{"formula": "LiLuNiSi", "sg": "F-43m", "xc": "PBEsol+DMFT", "maximum long-time d-shell magnetic moment in the paramagnetic phase [Bohr magnetons]": 0.025, "highest instantaneous on-site magnetic moment of the d electrons [Bohr magnetons]": 0.998}
{"formula": "TiCu2Al", "sg": "Pm-3m", "xc": "PBEsol+DMFT", "maximum long-time d-shell magnetic moment in the paramagnetic phase [Bohr magnetons]": 0.877, "highest instantaneous on-site magnetic moment of the d electrons [Bohr magnetons]": 1.801, "mass enhancement m*/m": 1.527}
{"formula": "Co2Sn3", "sg": "P-3m1", "xc": "PBEsol+DMFT", "maximum long-time d-shell magnetic moment in the paramagnetic phase [Bohr magnetons]": 0.121, "highest instantaneous on-site magnetic moment of the d electrons [Bohr magnetons]": 1.342, "mass enhancement m*/m": 1.325}
{"formula": "Ti3NbB4", "sg": "R-3m", "xc": "PBEsol+DMFT", "maximum long-time d-shell magnetic moment in the paramagnetic phase [Bohr magnetons]": 0.066, "highest instantaneous on-site magnetic moment of the d electrons [Bohr magnetons]": 1.640, "mass enhancement m*/m": 1.065}